Calculated properties

Compound & System & Method & Remark & Result \\
\hline
gallium- and phosphorus-doped TiO$_2$ anatase (1 Ga and 1 P in place of titanium in 8 formula units) & lowest arrangement found, stress-free, space group P1 & r2SCAN+rVV10 & not checked against measurements & ⟨Ti–X⟩ bond length 1.917 Å; minimum first-shell bond length R$_{min}$ of Ti 1.765 Å; effective co-ordination number of titanium 5.3; maximum displacement d$_{max}$ of Ti from its ideal site 0.26 Å; ⟨Ga–X⟩ bond length 1.844 Å; minimum first-shell bond length R$_{min}$ of Ga 1.778 Å \\
gas-phase reaction BH2(OEt) → BH(OEt) + H & - & a collision-limit estimate on ωB97M(2)//PBE0-D3(BJ) & not checked against measurements & common logarithm of an upper bound on the high-pressure-limit rate constant in s⁻¹ at 200 °C -31.3; common logarithm of an upper bound on the high-pressure-limit rate constant in s⁻¹ at 300 °C -22.9; common logarithm of an upper bound on the high-pressure-limit rate constant in s⁻¹ at 400 °C -16.9 \\